Pt2Pd3Si4 (platinum palladium silicide) (P3m1, No. 156); HSE06; formation energy: -0.48 eV per atom